First-principles data

[PBEsol ΔSCF on r2SCAN+rVV10 geometries] clean (110) surface of RuAl, surface Ru atom (bonded to 6 Al and 4 Ru, and to Cl of the adsorbate; level with the adsorbate-free surface's top heavy atom; one of 2 alike) beside intact adsorbed MoO2Cl2, coverage 1.00 per nm² (remark: its lab check passed, but had no case like this; partly dissociated, with a bond stretched by over 18%; at best metastable, as a reacted form is lower): Ru 3d5/2 binding energy shift relative to the substrate peak = -0.08 eV
[HSE06 + transition-state theory with a kT/h prefactor] regular Si-N bond near the interface of Si3N4 on the polar faces of GaN, 1.1 Å into the amorphous Si3N4 from interface 2, the N face, (000-1), of GaN against Si3N4, total charge 0, reaction: Si-N + H2O → Si-OH + H-N (remark: one path at one site in one model; the bonds that change differ from those named; an end point may not be fully relaxed; may include a change elsewhere in the stack; a higher saddle may be missing; more than one step, with one saddle converged; not checked against measurements): lg(k_f/s⁻¹), ZPE-corrected, at 125 °C = -7.0, lg(k_f/s⁻¹), ZPE-corrected, at 400 °C = 1.3
[harmonic transition-state theory on rev-vdW-DF2] the reaction CH3N(C)CH2* → CH3N(C)CH* + H* on W(110) (remark: this method missed its lab check on barriers): log10 k_fwd (s⁻¹) at 200 °C = 9.7, log10 k_fwd (s⁻¹) at 300 °C = 10.3, log10 k_fwd (s⁻¹) at 400 °C = 10.8, log10 of the site-normalized backward rate constant in s⁻¹ at unit coverages, 300 °C = 5.2
[r2SCAN+rVV10] Si(100)-(2×1):H with one H on each dimer atom, etch step F2(g) → F (on a further Si and a further Si) + F (on the site's own Si), with the surface's Si-Si parted (the first reaction of F2 near the Si-Si dimer bond of (*Si)2(*SiH)SiH), 1.18 nm² cell (remark: this method missed its lab check on barriers; another bond may react more easily; no saddle was found): activation energy from the initial state = 0.00 eV
[RPBE//rev-vdW-DF2] the reaction C2H4* + O* → CH2CH* + OH* on Mo(111): activation energy relative to the separately adsorbed reactants = 1.05 eV
[binary-encounter-Bethe (BEB) theory on Hartree-Fock orbitals with an ωB97M-V threshold] gaseous AlMeI2, name: diiodo(methyl)aluminium (remark: not checked against measurements): total ionisation cross section σ_ion for 70 eV electrons = 15.8 Å², total ionisation cross section σ_ion for 100 eV electrons = 14.5 Å², total ionisation cross section σ_ion for 200 eV electrons = 10.6 Å², total ionisation cross section σ_ion for 500 eV electrons = 5.84 Å², total ionisation cross section σ_ion for 1000 eV electrons = 3.45 Å²
[optB88-vdW//r2SCAN+rVV10] amorphous Si₃N₄ surface with 4.3 NH₂ and 4.3 NH groups per nm² after MoCl₅ reacts with N-H* to form N-MoCl₄* and release HCl, reaction MoCl4* + H2 → MoHCl3* + HCl, 1.16 nm² cell (remark: not checked against measurements; its edge-sharing tetrahedra may be unusually reactive; one patch of a glass that a learned potential made; the precursor's own reaction is doubtful; the slab has a lower form): energy barrier with respect to the adsorbed state = 0.97 eV, ΔE‡ relative to the separated reactants = 0.86 eV, reaction energy from the separated reactants to the separated products = 1.07 eV, reaction energy between isolated reactants and isolated products, surface annealed = 0.82 eV
[RPBE on r2SCAN+rVV10 geometries] one Sn atom on free-standing monolayer 1H-WSe2 with one W vacancy (remark: not checked against measurements; a trap on the path costs more to leave; from below, a trap on the path costs more to leave; assumes that the spin changes freely; leaving the opening costs more): through-layer migration barrier for an atom landing on the upper face, relative to its landing site = 0.96 eV, E_a for penetration of the sheet from below, from the landing site = 0.94 eV
[rev-vdW-DF2] reaction Ir(MeCp)(chd)* → Ir(chd)* + (MeCp)* on Ir(211), chd: 1,3-cyclohexadiene (remark: this method puts whole depositions too far uphill): Δ_rE for separately adsorbed species = -1.39 eV
[rev-vdW-DF2] the reaction cyclo[CCHCHCHCH]* → cyclo[CCCHCHCH]* + H* on Al/Ni-terminated NiAl(110) (remark: this method missed its lab check): activation barrier relative to the adsorbed reactant = 0.70 eV
[HISS] Ge2O≡Si• center near the interface of HfO₂/SiO₂ with Si₀.₇₅Ge₀.₂₅(001) coherently strained to Si, 0.4 Å into the Si0.75Ge0.25 from interface 4, the lower (001) face of Si0.75Ge0.25 against SiO2, total charge 0, reaction: Si-H + HF → Si-F + H2 (remark: one path at one site in one model; an end point may not be fully relaxed; the products have a lower arrangement; not checked against measurements): final-state energy minus the summed energies of the separate neutral passivated site and gas-phase HF molecule = -1.38 eV
[DFT-r2SCAN] heavily aluminum-doped 3C-SiC (F-43m, doping concentration 3.0×10²¹ cm⁻³, 6.25% C-site substitution), periodic array of neutral dopants, at the undoped r2SCAN lattice, no spin-orbit coupling (remark: not checked against measurements; its carriers are neither clearly free nor bound; the valence band edge is ill-defined): computed mean energy of the lowest majority-spin impurity band in the gap (above the valence band edge) = 0.71 eV, computed bottom of the lowest majority-spin impurity band in the gap (above the valence band edge) = 0.51 eV, computed top of the lowest majority-spin impurity band in the gap (above the valence band edge) = 1.39 eV, electron filling of the lowest-lying majority-spin impurity band within the bandgap = 100 %, share on Al of the lowest majority-spin impurity band in the gap = 21 %, share on Al's neighbors of the lowest majority-spin impurity band in the gap = 33 %
[r2SCAN-D4//PBE0-D3(BJ)] gas-phase reaction CH3C(CH3)C(CH3)CH3 → dmbd + H2, dmbd: 2,3-dimethylbutadiene (remark: not checked against measurements): enthalpy of reaction at 298 K = 114.4 kJ/mol
[PBE0-D3(BJ)//ωB97X-D3(BJ)] gas-phase dissociative electron attachment e⁻ + MeCH=NH → CH3CHN + H⁻, parent molecule: ethanimine (remark: not checked against measurements): reaction threshold energy from thermochemistry at 0 K = 3.08 eV
[ωB97X-D3(BJ)] gaseous Cu(PH3)⁺, singlet, cation of: (phosphine)copper: vibrational zero-point energy = 0.751 eV, smallest harmonic wavenumber = 320 cm^-1, highest normal-mode frequency (harmonic) = 2556 cm^-1
[transition-state theory on rev-vdW-DF2//r2SCAN+rVV10] hydroxylated m-ZrO₂(1̄11) surface (4.5 bridging OH/nm²), reaction C4H10O3P* + H2O → BuPO3H2 + OH* at a full inhibitor layer of butylphosphonic acid (bound by BuPO3H2 + OH* → PC4H10O3* + H2O; 4.5 per nm²), 1.33 nm² cell, gas at 10 Pa (remark: r2SCAN+rVV10 missed its lab check on layers' densities and losses; a higher saddle may lie on the way; other bonds change too; the reference surface relaxed to a lower form): log10(net TOF / s⁻¹) at 150 °C, without competing reactions = -10.0, log10(net TOF / s⁻¹) at 250 °C, without competing reactions = -6.3, log10(net TOF / s⁻¹) at 350 °C, without competing reactions = -3.7, log10(net TOF / s⁻¹) at 450 °C, without competing reactions = -1.9
[LAK on r2SCAN geometries] InGaZnO₄ (amorphous, low density, 5.53 g/cm³), Zn atom (neighbours O at 1.91, 1.91, 1.93 and 2.09 Å; nearest metal Zn at 2.87 Å; 2.53 Å from the defect) at interstitial H (charge 0; as H on metal; nearest metals Zn at 1.8 Å, In at 2.4 Å, Zn at 2.5 Å, In at 2.9 Å and Ga at 3.2 Å) (remark: a learned potential made the glass; this form is never the stable one in HSE06): s-projected atomic spin population (PAW sphere) = -0.002 electrons, p-orbital spin population in the atom's PAW sphere = -0.003 electrons, d component of the site-projected spin magnetisation (PAW sphere) = 0.002 electrons
[HSE06 ΔSCF] SiO₂ on the Si₃N₄ substrate in model 2, mean line of the regular Si atoms inside the amorphous SiO2 in a stack (remark: one small model of the interface; the frozen core made Si's shifts 12% too large in test molecules; includes this model's interface dipole): Si 2p binding energy shift relative to the average inside the amorphous Si₃N₄ = 1.93 eV
[rev-vdW-DF2//r2SCAN+rVV10] ZnMe2 adsorbed on bare α-Al2O3(0001), coverage 0.73 per nm², reacted: split into ZnCH3 (on O) and CH3 (on Al), 1 Zn-C bond opened (remark: not checked against measurements; other products may be lower): reactive adsorption energy E_ads vs. gas-phase adsorbate (more negative = stronger binding) = -1.77 eV
[LAK on r2SCAN geometries] amorphous In-Ga-Zn-O (In:Ga:Zn = 3:1:2), Ga atom (bonded to 4 O at 1.82 to 1.87 Å) (the lower in coupling of 2 such), defect-free, quenched sample 1 (remark: such values missed their lab check; a learned potential made the glass): nuclear quadrupole coupling constant C_Q of ⁷¹Ga = 10.1 MHz
[rev-vdW-DF2 on r2SCAN+rVV10 geometries] amorphous HfO₂ network, reaction Hf-O + H2 → Hf-H + H-O of one molecule with one Hf-O bond, at one 2.17 Å bond picked as typical, with the attacked Hf bonded to 7 O, and the leaving O to 4 Hf at angles of 101°, 106° and 130° to the bond (remark: not checked against measurements; a learned potential made the glass; the search is unsure in glasses with a metal): relative energy ΔE of the reactant complex (free gas + empty glass = 0) = 0.44 eV
[DFT-r2SCAN] Sc-doped polar orthorhombic HfO₂ (Pca2₁) with Sc on 12.5% of cation sites and charge-compensating vacancies on 3.12% of O sites, (111) film at -2% biaxial strain, one quasi-random Hf28Sc4O62 cell (remark: not checked against measurements): computed energy gap (counting any defect levels) = 4.5 eV
[rev-vdW-DF2] H2O adsorbed on Si-terminated hexagonal MoSi2(10-11): ΔE_ZPE,ads = 0.08 eV, Bader net charge Q_ads = -0.06 e, work-function difference between the surface with and without the adsorbate, one adsorbate per 1.07 nm² = -0.36 eV, harmonic ν_max of the adsorbate = 3472 cm^-1
[PBE0-D3(BJ) on r2SCAN+rVV10 geometries] amorphous Si₄₄O₆₆ cell representing SiOₓ at x = 1.5, reaction Si-Si + NH3 → Si-NH2 + H-Si of one molecule with one Si-Si bond, at one 2.42 Å bond picked for a low transition state, with the attacked Si bonded to 2 O and 2 Si, and the leaving Si to 2 O and 2 Si at angles of 101°, 105° and 125° to the bond (remark: the glass is a bond-switching model): computed zone-center band gap of the bare supercell before adding the molecule = 4.65 eV, computed Γ-point band gap of the supercell in the pre-reaction complex = 4.00 eV, computed E_g (supercell, Γ, product state) = 4.91 eV
[PBE0-D3(BJ)//ωB97X-D3(BJ)] gas-phase ion-pair formation e⁻ + MoCl3(NCMe) → MoCl3⁻ + MeCN⁺ + e⁻, NCMe: acetonitrile (remark: not checked against measurements): reaction threshold energy from thermochemistry at 0 K = 10.20 eV
[RPBE on rescaled rev-vdW-DF2 geometries] substitutional As at a lattice site 0.8 Å below the stepped Ru(101̄5) surface (remark: the same calculation in rev-vdW-DF2 missed its lab check on pure metals): reaction energy of As-for-Ru substitution by AsH₃ gas, with 3/2 H₂(g) and solid Ru as by-products = -1.39 eV, energy change on moving the impurity to this site from an equivalent site 3.9 Å below the surface = -1.84 eV
[DD-r2SCAN] cubic BAs (F-43m), vacancy of B, net spin 3 μB at charge 0 and 2 μB at charge -1 (remark: the spin is unsure; from an extrapolated curve; such barriers missed their lab check, and real ones can be far lower): classical thermal barrier for electron capture from the 1D configuration-coordinate model, starting charge state 0 = 2.23 eV, classical activation energy for hole capture at charge -1, from the CC diagram = 0.49 eV
[r2SCAN with HSE06 band edges] MgO, Nb_{Mg} center (remark: such peaks were too low in GaN): peak photon energy emitted if hole capture by the +1 charge state is radiative = 2.38 eV
[ωB97X-D3(BJ)] gaseous SnCl2(NEt2), name: dichloro(diethylamido)tin: highest Hirshfeld spin population among the chlorine atoms = 0.03, spin population on the NEt₂ group from Hirshfeld partitioning = 0.96
[r2SCAN+rVV10] antipolar Pbca phase of ZrO₂ with La and Ta substituted on 12.5% and 12.5% of the cation sites, respectively, stress-free, one quasi-random Zr24La4Ta4O64 cell: CN_eff(O) = 3.2, mean interatomic distance from O to its bonded neighbors = 2.146 Å
[r2SCAN+rVV10] Cu2O(100) with 5.6 bridging OH per nm² (a model of copper's native oxide), reaction O-H* + MoF6 → O-MoF5* + HF, 1.43 nm² cell (remark: not checked against measurements): ΔE_rxn (separated reactants → adsorbed products) = -2.19 eV
[r2SCAN+rVV10] otherwise hydrogen-covered 4H-SiC(0001̄), reaction SiCl2(g) → SiCl2* (addition to dangling bonds; the Si atom bridges the two sites) at two neighbouring top atoms (bare C and bare C), 0.98 nm² cell (remark: not checked against measurements): reaction energy relative to the separated reactants = -4.05 eV